Computed values

hexagonal La₂O₃ in P3̄m1, no. 164, La-site vanadium, charge +1, spin 1/2, about Cs symmetry, nucleus: La with 7 O at 2.33 to 2.72 Å, 3.4 Å from the atom with the most spin, mean of 2 alike
functional: r2SCAN on HSE06 geometries
remark: hardly checked against measurements for such a metal; the isotropic part lacks core polarization
isotropic HFCC for lanthanum-139: 4.66 MHz
anisotropic ¹³⁹La hyperfine coupling constant b (A∥ = a + 2b): 0.35 MHz

α-Al₂O₃, defect pair of Al-site Ga and Al-site La (Ga_Al–La_Al), charge +1, spin 1/2, about C1 symmetry, nucleus: La with 10 O at 2.14 to 3.04 Å, part of the defect, 4.16 Å from the atom with the most spin
functional: PBEsol on HSE06 geometries
remark: the isotropic part lacks core polarization
isotropic HFCC for lanthanum-139: -13.4 MHz
anisotropic ¹³⁹La hyperfine coupling constant b (A∥ = a + 2b): 61.0 MHz